Simulation summary

formula	symmetry	system	method	mean atomic volume [Å^3/atom]
In2GaN3	P-3m1	+3% biaxial strain in the (0001) plane	r2SCAN	12.1
B3 BeTe	-	-	PBEsol	22.1